First-principles data

an isolated pair of neutral Cr and Nb atoms, lowest electronic state found, the interaction energy over the bare nuclei's repulsion | scalar-relativistic r2SCAN (remark: not checked against measurements) | interatomic screening function at 0.6 Å separation 0.0390 | interatomic screening function at 0.7 Å separation 0.0260 | interatomic screening function at 0.8 Å separation 0.0166 | interatomic screening function at 0.9 Å separation 0.0106 | interatomic screening function at 1 Å separation 0.00676 | interatomic screening function at 1.1 Å separation 0.00427
ruthenium–silver neutral-atom pair in isolation, lowest electronic state found, the interaction energy over the bare nuclei's repulsion | scalar-relativistic r2SCAN (remark: not checked against measurements) | interatomic screening function at 1.4 Å separation 0.00167 | interatomic screening function at 1.5 Å separation 0.00116 | interatomic screening function at 1.6 Å separation 0.000795 | interatomic screening function at 1.8 Å separation 0.000319 | interatomic screening function at 2 Å separation 6.52e-05 | interatomic screening function at 2.2 Å separation -6.13e-05
fluorine–antimony neutral-atom pair in isolation, lowest electronic state found, the interaction energy over the bare nuclei's repulsion | scalar-relativistic r2SCAN (remark: not checked against measurements) | interatomic screening function at 1.8 Å separation -0.00111
silicon–platinum neutral-atom pair in isolation, lowest electronic state found, the interaction energy over the bare nuclei's repulsion | scalar-relativistic r2SCAN (remark: not checked against measurements) | interatomic screening function at 0.25 Å separation 0.162 | interatomic screening function at 0.3 Å separation 0.124 | interatomic screening function at 0.35 Å separation 0.0973 | interatomic screening function at 0.4 Å separation 0.0774 | interatomic screening function at 0.45 Å separation 0.0618 | interatomic screening function at 0.5 Å separation 0.0497
an isolated pair of neutral Lu and Pt atoms, lowest electronic state found, the interaction energy over the bare nuclei's repulsion | scalar-relativistic r2SCAN (remark: not checked against measurements) | interatomic screening function at 0.45 Å separation 0.0414 | interatomic screening function at 0.5 Å separation 0.0324 | interatomic screening function at 0.6 Å separation 0.0196 | interatomic screening function at 0.7 Å separation 0.0124 | interatomic screening function at 0.8 Å separation 0.00802 | interatomic screening function at 0.9 Å separation 0.00524
arsenic–rhenium neutral-atom pair in isolation, lowest electronic state found, the interaction energy over the bare nuclei's repulsion | scalar-relativistic r2SCAN (remark: not checked against measurements; lacks spin-orbit coupling, which matters here) | interatomic screening function at 1 Å separation 0.00529 | interatomic screening function at 1.1 Å separation 0.00367 | interatomic screening function at 1.2 Å separation 0.00257 | interatomic screening function at 1.3 Å separation 0.00176 | interatomic screening function at 1.4 Å separation 0.00117 | interatomic screening function at 1.5 Å separation 0.000724
scandium–gallium neutral-atom pair in isolation, lowest electronic state found, the interaction energy over the bare nuclei's repulsion | scalar-relativistic r2SCAN (remark: not checked against measurements) | interatomic screening function at 0.5 Å separation 0.0621 | interatomic screening function at 0.6 Å separation 0.0398 | interatomic screening function at 0.7 Å separation 0.0270 | interatomic screening function at 0.8 Å separation 0.0193 | interatomic screening function at 0.9 Å separation 0.0141 | interatomic screening function at 1 Å separation 0.0102
an isolated pair of neutral Pd and W atoms, lowest electronic state found, the interaction energy over the bare nuclei's repulsion | scalar-relativistic r2SCAN (remark: not checked against measurements; lacks spin-orbit coupling, which matters here) | interatomic screening function at 1.8 Å separation 7.57e-05 | interatomic screening function at 2 Å separation -4.76e-05 | interatomic screening function at 2.2 Å separation -9.62e-05
vanadium–hafnium neutral-atom pair in isolation, lowest electronic state found, the interaction energy over the bare nuclei's repulsion | scalar-relativistic r2SCAN (remark: not checked against measurements) | interatomic screening function at 0.7 Å separation 0.0185 | interatomic screening function at 0.8 Å separation 0.0120 | interatomic screening function at 0.9 Å separation 0.00782
an isolated pair of neutral Hf and Bi atoms, lowest electronic state found, the interaction energy over the bare nuclei's repulsion | scalar-relativistic r2SCAN (remark: not checked against measurements) | interatomic screening function at 1 Å separation 0.00403 | interatomic screening function at 1.1 Å separation 0.00287
zinc–silver neutral-atom pair in isolation, lowest electronic state found, the interaction energy over the bare nuclei's repulsion | scalar-relativistic r2SCAN (remark: not checked against measurements) | interatomic screening function at 2.2 Å separation -3.87e-05 | interatomic screening function at 2.4 Å separation -7.43e-05
an isolated pair of neutral Ca and Fe atoms, lowest electronic state found, the interaction energy over the bare nuclei's repulsion | scalar-relativistic r2SCAN (remark: not checked against measurements) | interatomic screening function at 1.1 Å separation 0.00527 | interatomic screening function at 1.2 Å separation 0.00346 | interatomic screening function at 1.3 Å separation 0.00222 | interatomic screening function at 1.4 Å separation 0.00137 | interatomic screening function at 1.5 Å separation 0.000784 | interatomic screening function at 1.6 Å separation 0.000431
hydrogen–antimony neutral-atom pair in isolation, lowest electronic state found, the interaction energy over the bare nuclei's repulsion | scalar-relativistic r2SCAN (remark: not checked against measurements) | interatomic screening function at 1.2 Å separation 0.00245 | interatomic screening function at 1.3 Å separation -0.000705 | interatomic screening function at 1.4 Å separation -0.00297
an isolated pair of neutral N and Ni atoms, lowest electronic state found, the interaction energy over the bare nuclei's repulsion | scalar-relativistic r2SCAN (remark: not checked against measurements) | interatomic screening function at 0.9 Å separation 0.0105 | interatomic screening function at 1 Å separation 0.00623 | interatomic screening function at 1.1 Å separation 0.00323 | interatomic screening function at 1.2 Å separation 0.00117 | interatomic screening function at 1.3 Å separation -0.000183 | interatomic screening function at 1.4 Å separation -0.000997
an isolated pair of neutral Mo and Sb atoms, lowest electronic state found, the interaction energy over the bare nuclei's repulsion | scalar-relativistic r2SCAN (remark: not checked against measurements) | interatomic screening function at 2.4 Å separation -0.000146
an isolated pair of neutral Nb and Ir atoms, lowest electronic state found, the interaction energy over the bare nuclei's repulsion | scalar-relativistic r2SCAN (remark: not checked against measurements) | interatomic screening function at 0.8 Å separation 0.0115 | interatomic screening function at 0.9 Å separation 0.00763 | interatomic screening function at 1 Å separation 0.00506
an isolated pair of neutral Al and Br atoms, lowest electronic state found, the interaction energy over the bare nuclei's repulsion | scalar-relativistic r2SCAN (remark: not checked against measurements) | interatomic screening function at 1.8 Å separation -0.000489 | interatomic screening function at 2 Å separation -0.00119
zinc–bromine neutral-atom pair in isolation, lowest electronic state found, the interaction energy over the bare nuclei's repulsion | scalar-relativistic r2SCAN (remark: not checked against measurements) | interatomic screening function at 1.2 Å separation 0.00343 | interatomic screening function at 1.3 Å separation 0.00234 | interatomic screening function at 1.4 Å separation 0.00155 | interatomic screening function at 1.5 Å separation 0.000973 | interatomic screening function at 1.6 Å separation 0.000557 | interatomic screening function at 1.8 Å separation 4.78e-05
lithium–cesium neutral-atom pair in isolation, lowest electronic state found, the interaction energy over the bare nuclei's repulsion | scalar-relativistic r2SCAN (remark: not checked against measurements) | interatomic screening function at 0.8 Å separation 0.0338 | interatomic screening function at 0.9 Å separation 0.0260 | interatomic screening function at 1 Å separation 0.0204 | interatomic screening function at 1.1 Å separation 0.0163 | interatomic screening function at 1.2 Å separation 0.0129 | interatomic screening function at 1.3 Å separation 0.0102
sodium–selenium neutral-atom pair in isolation, lowest electronic state found, the interaction energy over the bare nuclei's repulsion | scalar-relativistic r2SCAN (remark: not checked against measurements) | interatomic screening function at 1.8 Å separation 0.000467 | interatomic screening function at 2 Å separation -0.000219 | interatomic screening function at 2.2 Å separation -0.000738
calcium–lead neutral-atom pair in isolation, lowest electronic state found, the interaction energy over the bare nuclei's repulsion | scalar-relativistic r2SCAN (remark: not checked against measurements) | interatomic screening function at 0.7 Å separation 0.0223 | interatomic screening function at 0.8 Å separation 0.0155 | interatomic screening function at 0.9 Å separation 0.0111
tin–cesium neutral-atom pair in isolation, lowest electronic state found, the interaction energy over the bare nuclei's repulsion | scalar-relativistic r2SCAN (remark: not checked against measurements) | interatomic screening function at 1.4 Å separation 0.00243 | interatomic screening function at 1.5 Å separation 0.00184 | interatomic screening function at 1.6 Å separation 0.00139 | interatomic screening function at 1.8 Å separation 0.000780 | interatomic screening function at 2 Å separation 0.000421 | interatomic screening function at 2.2 Å separation 0.000213
an isolated pair of neutral Ti and Cu atoms, lowest electronic state found, the interaction energy over the bare nuclei's repulsion | scalar-relativistic r2SCAN (remark: not checked against measurements) | interatomic screening function at 0.2 Å separation 0.254 | interatomic screening function at 0.25 Å separation 0.193 | interatomic screening function at 0.3 Å separation 0.149 | interatomic screening function at 0.35 Å separation 0.118 | interatomic screening function at 0.4 Å separation 0.0956 | interatomic screening function at 0.45 Å separation 0.0776
iron–ruthenium neutral-atom pair in isolation, lowest electronic state found, the interaction energy over the bare nuclei's repulsion | scalar-relativistic r2SCAN (remark: not checked against measurements) | interatomic screening function at 0.6 Å separation 0.0363 | interatomic screening function at 0.7 Å separation 0.0227 | interatomic screening function at 0.8 Å separation 0.0145 | interatomic screening function at 0.9 Å separation 0.00943 | interatomic screening function at 1 Å separation 0.00617 | interatomic screening function at 1.1 Å separation 0.00396